Computed values

| Compound | System | Method | Remark | Infrared intensity (per cell, field normal to the surface) [km/mol] |
|---|---|---|---|---|
| SiO₂(101) (α-cristobalite, 4.9 single silanols/nm²) | band of the O-H stretch of weakly hydrogen-bonded OH bonded to Si (the higher in wavenumber of 2 such; one mode per cell) at the reacting site before the step O-HfBr3* + H → O-HfBr2* + HBr (earlier: HfBr4 binds at O-H and loses Br as HBr), A_cell = 1.6 nm² | rev-vdW-DF2 | not checked against measurements | 93 |